Computed values

1. Fe$_{4}$Zn (R$\bar{3}$m): r2SCAN, with independent particles film k at 365 nm 2.90, optical constant n of the film at a wavelength of 365 nm 2.49
2. CoNb$_{3}$Se$_{6}$ (P6$_{3}$22): r2SCAN, with independent particles film k at 365 nm 1.67, optical constant n of the film at a wavelength of 365 nm 3.02
3. Li$_{2}$Sr$_{2}$Zn (C2/c): r2SCAN+rVV10, with independent particles film k at 365 nm 1.69, optical constant n of the film at a wavelength of 365 nm 0.54
4. Y$_{2}$RhSi$_{2}$ (C2/m): r2SCAN, with independent particles film k at 365 nm 2.14, optical constant n of the film at a wavelength of 365 nm 2.64
5. D03 Mn$_{3}$Si: r2SCAN, with independent particles film k at 365 nm 3.58, optical constant n of the film at a wavelength of 365 nm 3.91
6. Ba3DyRuIrO9 (P63mc): r2SCAN with the gap of HSE06, with independent particles film k at 365 nm 0.67, optical constant n of the film at a wavelength of 365 nm 1.84
7. ZrTe5 (Cmcm): r2SCAN, with independent particles film k at 365 nm 1.91, optical constant n of the film at a wavelength of 365 nm 2.70
8. PrSbTe (P4/nmm): r2SCAN, with independent particles film k at 365 nm 2.05, optical constant n of the film at a wavelength of 365 nm 3.01
9. Sc4CP2 (Pbam): r2SCAN, with independent particles film k at 365 nm 1.83, optical constant n of the film at a wavelength of 365 nm 3.10
10. Tl2MnCl4 (P21/m): r2SCAN+rVV10 with the gap of HSE06, with independent particles film k at 365 nm 0.00, optical constant n of the film at a wavelength of 365 nm 2.07
11. Li$_{2}$Y$_{4}$InGe$_{4}$ (C2/m): r2SCAN, with independent particles film k at 365 nm 2.56, optical constant n of the film at a wavelength of 365 nm 2.65
12. Hg$_{4}$In$_{3}$ (P$\bar{1}$): r2SCAN, with independent particles film k at 365 nm 3.30, optical constant n of the film at a wavelength of 365 nm 0.80
13. Ti$_{3}$ZnN (Cmcm): r2SCAN, with independent particles film k at 365 nm 2.40, optical constant n of the film at a wavelength of 365 nm 2.23
14. Cu$_{3}$Zr$_{3}$Te$_{8}$ (R$\bar{3}$m): r2SCAN, with independent particles film k at 365 nm 1.26, optical constant n of the film at a wavelength of 365 nm 2.72
15. ScPd$_{3}$Sn (Cmcm): r2SCAN, with independent particles film k at 365 nm 2.27, optical constant n of the film at a wavelength of 365 nm 2.92
16. BaV$_{4}$O$_{9}$ (P4/n): r2SCAN+U with the gap of HSE06, with independent particles film k at 365 nm 0.00, optical constant n of the film at a wavelength of 365 nm 2.02
17. Ca$_{5}$Zr$_{3}$F$_{22}$ (P2$_{1}$2$_{1}$2): r2SCAN with the gap of HSE06, with independent particles film k at 365 nm 0.00, optical constant n of the film at a wavelength of 365 nm 1.57
18. filled Re3B-type V$_{3}$PN: r2SCAN, with independent particles film k at 365 nm 2.63, optical constant n of the film at a wavelength of 365 nm 2.18
19. AcMn2O6 (P-31m): r2SCAN, with independent particles film k at 365 nm 0.67, optical constant n of the film at a wavelength of 365 nm 3.04
20. BaPdPtSb$_{2}$ (P4/nmm): r2SCAN, with independent particles film k at 365 nm 1.85, optical constant n of the film at a wavelength of 365 nm 2.28
21. Ta6Co16Si7 (Fm-3m): r2SCAN, with independent particles film k at 365 nm 2.93, optical constant n of the film at a wavelength of 365 nm 2.41
22. Ti$_{4}$SnSe$_{8}$ (R$\bar{3}$m): r2SCAN+rVV10, with independent particles film k at 365 nm 1.51, optical constant n of the film at a wavelength of 365 nm 2.99
23. Sr$_{2}$RuTaO$_{6}$ (C2/m): r2SCAN, with independent particles film k at 365 nm 0.85, optical constant n of the film at a wavelength of 365 nm 2.56
24. BiTiRuO$_{6}$ (P312): r2SCAN with the gap of HSE06, with independent particles film k at 365 nm 0.82, optical constant n of the film at a wavelength of 365 nm 3.03